Calculated properties

PBE0-D3(BJ)/SMD//B3LYP-D4 with no outer waters gives the aqueous conversion of [Sn(H2PO4)2(H2O)] (distorted trigonal pyramidal, singlet, ligand bound by 2 phosphoryl O, protonated at phosphoryl O ×4) to [Sn(H2PO4)2(H2O)2] (seesaw, singlet, ligand bound by 2 phosphoryl O, protonated at phosphoryl O ×4) (balanced by liquid water; ligand, in any protonation state: phosphate) (remark: not checked against measurements) a standard Gibbs free energy change at 25 °C of 11.2 kJ/mol.
PBE0-D3(BJ)/SMD//B3LYP-D4 with no outer waters predicts that the aqueous conversion of [SnI(H2O)5]⁺ (pentagonal pyramidal, singlet) to [SnI(H2O)2]⁺ (trigonal pyramidal, singlet) (balanced by liquid water) (remark: not checked against measurements; a structure keeps a stray imaginary mode) has a standard Gibbs free energy change at 25 °C of -14.7 kJ/mol.